Computed values

- the product complex of the gas-phase protolysis NiClI + HI → NiI2 + HCl, triplet: ωB97M-V//ωB97X-D3(BJ) (remark: not checked against measurements) ΔH_298 with respect to the isolated reactants -50.0 kJ/mol
- Zn<sub>4</sub>SeS<sub>3</sub> [P-43m], Sc<sub>Zn</sub>, ordered alloy: DD-RSH-CAM nearest-neighbor Sc-S distance (charge state +1) 2.43 angstrom, Δr(Sc) from the lattice site, q = +1 0.05 angstrom, nearest-neighbor Sc-S distance (charge state 0) 2.49 angstrom, Δr(Sc) from the lattice site, q = 0 0.12 angstrom, nearest-neighbor Sc-S distance (charge state -1) 2.45 angstrom, Δr(Sc) from the lattice site, q = -1 0.35 angstrom
- reaction of adsorbed MoO<sub>2</sub>Br<sub>2</sub> with adsorbed Zn to give adsorbed MoO<sub>2</sub>Br and adsorbed ZnBr on Mo(110) pre-covered with 14.3 Zn atoms per nm², in-plane cell area 1.12 nm²: harmonic transition-state theory on RPBE//rev-vdW-DF2 (remark: may be too fast, as any rise to the separated fragments isn't counted) log10 of the forward rate coefficient in s⁻¹ per surface site at 200 °C, for unit coverages of the reactants 13.0, log10 of the forward rate coefficient in s⁻¹ per surface site at 300 °C, for unit coverages of the reactants 13.1, log10 of the forward rate coefficient in s⁻¹ per surface site at 400 °C, for unit coverages of the reactants 13.1
- clean Al(111), C atom (in C6H14N; bonded to H, N and 2 C; one of 2 alike) of the adsorbed product of the step SiH3(NiPr2) → SiH3* + NiPr2*, θ = 0.91 nm⁻²: PBEsol ΔSCF on r2SCAN+rVV10 geometries (remark: not checked against measurements; the product may have lower forms) core-level C 1s binding-energy shift (relative to C bonded to H, N and 2 C in gaseous SiH3(NiPr2), after adding the adsorbate-free surface's work function) -1.75 eV
- gaseous Co(CO)2(NO)(thf)⁺, doublet, cation of: dicarbonyl(nitrosyl)(tetrahydrofuran)cobalt: ωB97X-D3(BJ) net atomic charge of cobalt in the Hirshfeld scheme 0.20 e, least positive Hirshfeld partial charge among the CO ligands 0.16 e, Hirshfeld charge of the most positive CO ligand 0.17 e, q<sub>H</sub>(NO) 0.12 e, q<sub>Hirshfeld</sub>(thf) 0.35 e, spin population (Hirshfeld) of the cobalt atom 1.79
- α-quartz silicon dioxide [P3<sub>2</sub>21], B<sub>Si</sub>–Ga<sub>Si</sub> complex, lowest-energy configuration for each charge state: r²SCAN (remark: not checked against measurements) relaxation volume (charge state -1, electron reservoir at the VBM) -3.4 Å^3, relaxation volume (charge state -1, electron reservoir at the CBM) -18.3 Å^3
- silicon carbide (SiC) [P6<sub>3</sub>mc], Cl replacing C at an edge-type threading dislocation with an a-type Burgers vector, 4H form, slip vector 1/3⟨11-20⟩ on (1-100), line sense along [0001], best core structure found by energy, defect repeat distance along the line 10.1 Å: r²SCAN (remark: not checked against measurements) ε(+3/+2) − E<sub>VBM</sub> in the bulk 1.36 eV, ε(+2/+1) − E<sub>VBM</sub> in the bulk 1.85 eV, ε(+1/0) − E<sub>VBM</sub> in the bulk 2.00 eV, ε(0/-1) − E<sub>VBM</sub> in the bulk 2.46 eV
- 6-atom Co cluster on the bare AlN(10-10) surface, putative global minimum, unreacted with the surface: r2SCAN+rVV10 (remark: this method missed its lab check; a larger cell may hold a lower, longer shape; the program warned about an electronic state; the flat form isn't level) energy cost of splitting off one atom as an isolated adatom 1.05 eV
- amorphous indium zinc oxide with an atomic In:Zn ratio of 1:3, Zn atom (neighbours O at 1.94 and 1.99 Å; H at 1.59 and 1.74 Å; nearest metal Zn at 2.83 Å; 1.59 Å from the defect) at an O vacancy holding two H (charge 0; as two H on metals; the missing O was bonded to 4 Zn; nearest metals Zn at 1.7 Å, Zn at 2.0 Å, Zn at 2.5 Å, Zn at 3.1 Å and Zn at 3.4 Å): r2SCAN ΔSCF (remark: not checked against measurements; a learned potential made the glass; includes a lasting rearrangement of the glass) Zn 2p core-level shift (CLS) from the mean Zn binding energy in the pristine film 0.16 eV
- a-Si<sub>2</sub>N<sub>2</sub>O whose surface holds 1.7 NH<sub>2</sub>, 3.4 OH and 3.4 NH per nm², O atom (bonded to C, and to Si of the surface; accepting an H bond from O) of intact adsorbed acetone, θ = 0.85 nm⁻²: HSE06 ΔSCF on r2SCAN+rVV10 geometries (remark: not checked against measurements; one small patch, and a learned potential made the glass; the surface is metastable, as it has a lower form) core-level O 1s binding-energy shift (relative to O bonded to C in gaseous acetone) -0.93 eV
- monoclinic hafnia [P2<sub>1</sub>/c], C<sub>O</sub>–Ta<sub>Hf</sub> complex, charge +3, on the O site with 3 Hf at 2.04 to 2.14 Å, atom: O with 1 C at 1.52 Å, 1 Ta at 2.11 Å and 2 Hf at 2.33 to 2.51 Å, 1.5 Å from the defect: r²SCAN O Bader charge q (ground state) -1.16 e, O Bader charge variation ΔQ with respect to the perfect lattice 0.13 e
- indiffusion of atomic oxygen at the aluminum/rhodium-terminated RhAl(110) surface, from the most stable adsorbed state of O to its most stable absorbed state at depth ≤ 2.15 Å, at 1.3 atoms/nm²: rev-vdW-DF2 (remark: not checked against measurements) overall activation energy (no ZPE) 3.32 eV, ZPE-corrected barrier minus uncorrected barrier -0.01 eV, attempt frequency ν<sub>0</sub> (T = 300 °C) 3.8e+12 s⁻¹
- a-La<sub>2</sub>O<sub>3</sub>/a-SiO<sub>2</sub> interface with a nearby oxygen vacancy, a-La<sub>2</sub>O<sub>3</sub>, 2.2 Å from interface 2, 4-La-bonded site, E<sub>F</sub> at a-La<sub>2</sub>O<sub>3</sub> VBM, chemical potential from the O<sub>2</sub> molecule: r²SCAN (remark: one site in one model; a nearby site is lower; a lower state of another sort isn't counted; not checked against measurements) formation energy (q = +1) 3.35 eV
- a 5-layer stack of WSe2 in AbA BcB CbC AcA CaC stacking, sites lettered from the bottom, anions in capitals: optB86b-vdW (remark: not checked against measurements; sensitive to the choice of valence shells) E<sub>b</sub> per interface 25.13 meV Å⁻²
- the reaction AlH(CH3)Cl* → AlH(CH3)* + Cl* on Al/Ru-terminated RuAl(110): rev-vdW-DF2 (remark: this method puts whole depositions too far uphill) surface reaction energy ΔE, each adsorbate in its own cell -0.16 eV
- the reaction HCOOH* → COOH* + H* on Ru(10-15) precovered with 1.2 chd per nm², 1.69 nm² cell, chd: 1,3-cyclohexadiene: r2SCAN+rVV10//rev-vdW-DF2 (remark: the same calculation in rev-vdW-DF2 missed its lab check on clean surfaces' barriers; the clean surface was searched harder than the layer; the saddle is mainly another motion than the bond's breaking; the clean surface's cell may differ in width; the clean surface's value is doubtful) coverage-induced shift of the transition-state energy from its clean-surface value, both relative to the gas phase 0.19 eV